First-principles data

[r2SCAN+rVV10] SrCa2PbTe4 (space group P2/m, #10), neutral interstitial hydrogen, supercell of 32 atoms: total spin moment per cell = 1 μB, maximum site-projected spin moment = 0.329 μB
[r2SCAN+rVV10] In7GaP7Sb (space group Cm, #8), neutral indium vacancy (site 5 of 7), supercell of 32 atoms (remark: doubtful: the moment doesn't fit the electron count, so bands are partly filled on this k-mesh): total spin moment per cell = 2 μB, maximum site-projected spin moment = 0.364 μB
[DFT-r2SCAN] Y3AlO6 (space group R-3, #148), neutral aluminum vacancy (site 1 of 2), supercell of 40 atoms: total spin moment per cell = 3 μB, maximum site-projected spin moment = 0.333 μB
[MGGAC] antiferroelectric NaCN, substitutional oxygen on the nitrogen site, 1/16 substitution: total spin moment per cell = 1.002 μB, maximum site-projected spin moment = 0.320 μB
[AM05] K3PtH5 (space group P4/mbm, #127), substitutional silver on the platinum site, 1/4 substitution: total spin moment per cell = 1 μB, maximum site-projected spin moment = 0.198 μB
[DFT-r2SCAN] Ba2La2CoTe2O12 (space group R-3, #148), neutral oxygen vacancy (next to 1 Te), supercell of 38 atoms: total spin moment per cell = 6 μB, maximum site-projected spin moment = 2.632 μB
[DFT-PBEsol] MgCO3 (space group P321, #150), neutral magnesium vacancy (site 1 of 2), supercell of 45 atoms: total spin moment per cell = 2 μB, maximum site-projected spin moment = 0.113 μB
[DFT (LDA)] NiTi2O5 (space group Cmcm, #63), neutral oxygen vacancy (next to 2 Ni and 2 Ti), supercell of 48 atoms: total spin moment per cell = 10 μB, maximum site-projected spin moment = 1.445 μB
[DFT (LDA)] lithium niobite (LiNbO2), substitutional iridium on the lithium site, 25% Ir-doped (remark: doubtful: the moment doesn't fit the electron count, so bands are partly filled on this k-mesh): total spin moment per cell = 1.657 μB, maximum site-projected spin moment = 1.431 μB
[AK13] CaF2 (space group P-62m, #189), neutral fluorine vacancy (4-fold site), supercell of 54 atoms: total spin moment per cell = 0.999 μB, maximum site-projected spin moment = 0.068 μB
[DFT-HSE06] Ag2ClBr (space group I-42d), S substituting for Cl, 1 in 8 (remark: doubtful): total spin moment per cell = 1 μB, maximum site-projected spin moment = 0.295 μB
[DFT-r2SCAN] KBiSTe (space group R3m), P substituting for Te, 1 in 7: total spin moment per cell = 0.997 μB, maximum site-projected spin moment = 0.098 μB
[DFT-PBEsol] CsYIn2Br6 (space group R3, #146), substitutional sulfur on the bromine site (site 1 of 2), 1/18 substitution: total spin moment per cell = 1 μB, maximum site-projected spin moment = 0.214 μB
[HLE16] Rb2MnCl6 (space group Fm-3m, #225), substitutional oxygen on the chlorine site, 1/24 substitution (remark: doubtful): total spin moment per cell = 11 μB, maximum site-projected spin moment = 3.757 μB
[DFT-PBEsol] ZnTe (space group F-43m, #216), substitutional vanadium on the zinc site, 1/16 substitution: total spin moment per cell = 3 μB, maximum site-projected spin moment = 2.490 μB
[DFT-r2SCAN] LiMgFeO3 (space group C2, #5), substitutional manganese on the iron site, 1/8 substitution: total spin moment per cell = 1 μB, maximum site-projected spin moment = 3.992 μB
[PBEsol+U] BaTiF5 (space group C2/c, #15), neutral fluorine vacancy (site 2 of 3), supercell of 42 atoms: total spin moment per cell = 7 μB, maximum site-projected spin moment = 1.705 μB
[HLE17] BaYF5 (space group C2/c), Se substituting for F (2-fold site), 1 in 20: total spin moment per cell = 1.011 μB, maximum site-projected spin moment = 0.584 μB
[SCAN] Cs2Sr2AsSb (space group P4mm, #99), neutral strontium on the cesium site (14-fold site), supercell of 24 atoms (remark: doubtful): total spin moment per cell = 0.109 μB, maximum site-projected spin moment = 0.003 μB
[WC] scheelite-type CaWO4, substitutional vanadium on the calcium site, 1/8 substitution: total spin moment per cell = 3 μB, maximum site-projected spin moment = 2.670 μB
[DD-r2SCANH] Rb2CdCl2Br2 (space group I4/mmm, #139), neutral interstitial copper, supercell of 35 atoms (remark: doubtful): total spin moment per cell = 1 μB
[r2SCAN+rVV10] double perovskite MgLa2GeO6, substitutional rhenium on the germanium site, 1/4 substitution: total spin moment per cell = 3 μB
[optB88-vdW] thortveitite-type Sc2Ge2O7, substitutional vanadium on the germanium site, 25% V-doped: total spin moment per cell = 1 μB, maximum site-projected spin moment = 0.888 μB
[DFT-r2SCAN] half-Heusler TiPtGe, substitutional chromium on the germanium site, 1/8 substitution: total spin moment per cell = 2 μB, maximum site-projected spin moment = 3.213 μB